First-principles data

ScInO$_{3}$ [R32], (0001)-plane biaxial strain: -3%
functional: PBE
lattice parameter a: 5.287 Å
cell length c: 15.06 Å
ρ$_{calc}$: 5.676 g/cm3
average distance from each atom to its closest neighbor: 2.084 Å
smallest first-neighbour distance of oxygen: 2.059 Å
d$_{max}$ from O to its first coordination shell: 2.270 Å

ordered Mg$_{0.5}$Zn$_{0.5}$O [Cm]
functional: r2SCAN
lattice parameter a: 11.71 Å
b: 3.264 Å
cell length c: 5.616 Å
ρ$_{calc}$: 4.275 g/cm3
average distance from each atom to its closest neighbor: 1.965 Å
conventional-cell β: 118.3 deg

Fe6SnAs [P-6m2], -2% biaxial strain in the (0001) plane
functional: PBE
lattice parameter a: 5.239 Å
cell length c: 4.354 Å
ρ$_{calc}$: 8.481 g/cm3
average distance from each atom to its closest neighbor: 2.515 Å
smallest first-neighbour distance of iron: 2.440 Å
d$_{max}$ from Fe to its first coordination shell: 2.800 Å

Pb5SnS4Se2 [C2/m]
functional: PBE
lattice parameter a: 22.23 Å
b: 4.282 Å
cell length c: 7.414 Å
ρ$_{calc}$: 7.192 g/cm3
average distance from each atom to its closest neighbor: 3.000 Å
conventional-cell β: 109.5 deg

Ag$_{2}$Cu$_{2}$PF [P4mm], under 20 GPa pressure
functional: LDA
lattice parameter a: 3.569 Å
cell length c: 5.617 Å
ρ$_{calc}$: 9.117 g/cm3
average distance from each atom to its closest neighbor: 2.254 Å
smallest first-neighbour distance of fluorine: 2.228 Å
d$_{max}$ from F to its first coordination shell: 2.303 Å

FeCo$_{5}$Pt$_{6}$ [Cmmm]
functional: PBE
lattice parameter a: 5.399 Å
b: 22.41 Å
cell length c: 2.693 Å
ρ$_{calc}$: 15.50 g/cm3
average distance from each atom to its closest neighbor: 2.663 Å
smallest first-neighbour distance of platinum: 2.656 Å

K$_{2}$Mn$_{4}$Zn$_{2}$O$_{7}$ [P4$_{2}$/mnm]
functional: PBE+U
lattice parameter a: 11.24 Å
cell length c: 3.460 Å

TaW [Amm2]
functional: PBE
lattice parameter a: 4.626 Å
b: 3.228 Å
cell length c: 13.72 Å
ρ$_{calc}$: 17.74 g/cm3
average distance from each atom to its closest neighbor: 2.761 Å
smallest first-neighbour distance of tantalum: 2.752 Å

ordered BaSi$_{1.5}$Ge$_{0.5}$ [Imm2], uniaxially strained by -1.5% along [010]
functional: PBEsol
lattice parameter a: 4.594 Å
b: 4.644 Å
cell length c: 14.23 Å
ρ$_{calc}$: 4.721 g/cm3
average distance from each atom to its closest neighbor: 2.679 Å
smallest first-neighbour distance of silicon: 2.335 Å

CsBrF [I4/mmm], (001)-plane biaxial strain: -0.75%
functional: PBEsol
lattice parameter a: 4.247 Å
cell length c: 19.67 Å
ρ$_{calc}$: 4.341 g/cm3
average distance from each atom to its closest neighbor: 2.575 Å
smallest first-neighbour distance of fluorine: 2.425 Å
d$_{max}$ from F to its first coordination shell: 2.425 Å

Cr$_{3}$Co$_{2}$ZnO$_{8}$ [R-3m]
functional: PBE+U
lattice parameter a: 5.987 Å
cell length c: 14.62 Å

H$_{4}$MgCdO$_{4}$ [C2/m]
functional: PBE+D3(BJ)
lattice parameter a: 10.86 Å
b: 3.323 Å
cell length c: 5.875 Å
ρ$_{calc}$: 3.794 g/cm3
average distance from each atom to its closest neighbor: 1.218 Å
conventional-cell β: 122.3 deg

Zr2N [P42/mnm]
functional: PBEsol
lattice parameter a: 5.371 Å
cell length c: 3.275 Å
ρ$_{calc}$: 6.905 g/cm3
average distance from each atom to its closest neighbor: 2.250 Å
smallest first-neighbour distance of nitrogen: 2.250 Å
d$_{max}$ from N to its first coordination shell: 2.253 Å

MnFeNi$_{6}$ [P4/mmm], (001)-plane biaxial strain: -0.8%
functional: PBE
lattice parameter a: 4.988 Å
cell length c: 3.591 Å
ρ$_{calc}$: 8.604 g/cm3
average distance from each atom to its closest neighbor: 2.482 Å
smallest first-neighbour distance of iron: 2.494 Å
d$_{max}$ from Fe to its first coordination shell: 2.505 Å

CrTiCN [Cm], (001)-plane biaxial strain: -2.4%
functional: PBEsol
lattice parameter a: 4.940 Å
b: 2.919 Å
cell length c: 5.094 Å
ρ$_{calc}$: 6.028 g/cm3
average distance from each atom to its closest neighbor: 2.025 Å
smallest first-neighbour distance of titanium: 2.058 Å

WRuO$_{4}$ [Cmmm], (001)-plane biaxial strain: -1.2%
functional: PBE
lattice parameter a: 6.735 Å
b: 6.826 Å
cell length c: 2.874 Å
ρ$_{calc}$: 8.769 g/cm3
average distance from each atom to its closest neighbor: 1.968 Å
smallest first-neighbour distance of ruthenium: 2.013 Å

CaCo$_{4}$O$_{8}$ [R-3m], uniaxially strained by -1% along [0001]
functional: PBEsol
lattice parameter a: 5.587 Å
cell length c: 16.03 Å
ρ$_{calc}$: 4.643 g/cm3
average distance from each atom to its closest neighbor: 1.907 Å
smallest first-neighbour distance of oxygen: 1.857 Å
d$_{max}$ from O to its first coordination shell: 1.879 Å

ScYO$_{3}$ [R3c]
functional: r2SCAN
lattice parameter a: 5.571 Å
cell length c: 14.41 Å
ρ$_{calc}$: 4.678 g/cm3
average distance from each atom to its closest neighbor: 2.105 Å
smallest first-neighbour distance of oxygen: 2.072 Å
d$_{max}$ from O to its first coordination shell: 2.358 Å
measured: ScYO3 (perovskite, Pnma): density 4.931 g/cm³ (from unit-cell volume)

ordered SnS$_{0.5}$Se$_{0.5}$, two-dimensional crystal, uniaxially strained in-plane by +3.2%, normal to a shortest lattice vector
functional: PBE
lattice parameter a: 4.088 Å
b: 4.612 Å
average distance from each atom to its closest neighbor: 2.677 Å
out-of-plane distance between the outermost atoms: 8.445 Å
smallest first-neighbour distance of sulfur: 2.618 Å
d$_{max}$ from S to its first coordination shell: 2.696 Å

InGa$_{3}$N$_{3}$Sb [P3m1], (0001)-plane biaxial strain: -1.5%
functional: rev-vdW-DF2
lattice parameter a: 3.154 Å
cell length c: 14.46 Å
ρ$_{calc}$: 6.505 g/cm3
average distance from each atom to its closest neighbor: 2.073 Å
smallest first-neighbour distance of indium: 2.239 Å
d$_{max}$ from In to its first coordination shell: 2.239 Å

CdZnTe2 [P-4m2]
functional: PBE
lattice parameter a: 4.511 Å
cell length c: 6.440 Å
ρ$_{calc}$: 5.487 g/cm3
average distance from each atom to its closest neighbor: 2.736 Å

Cu$_{3}$NbSe$_{2}$S$_{2}$ [Cmm2]
functional: r2SCAN
lattice parameter a: 7.761 Å
b: 8.008 Å
cell length c: 5.570 Å
ρ$_{calc}$: 4.850 g/cm3
average distance from each atom to its closest neighbor: 2.352 Å
smallest first-neighbour distance of selenium: 2.440 Å

ordered Mg$_{0.25}$Zn$_{0.75}$O [I-42m]
functional: r2SCAN
lattice parameter a: 4.561 Å
cell length c: 9.106 Å
ρ$_{calc}$: 4.987 g/cm3
average distance from each atom to its closest neighbor: 1.967 Å

orthorhombic LaBCO
functional: PBEsol
lattice parameter a: 3.858 Å
b: 3.909 Å
cell length c: 11.67 Å
ρ$_{calc}$: 6.758 g/cm3
average distance from each atom to its closest neighbor: 2.095 Å
smallest first-neighbour distance of lanthanum: 2.485 Å
measured: a = 3.923, c = 11.782 Å (La-123 structure, X-ray diffraction, on the paper's own axes)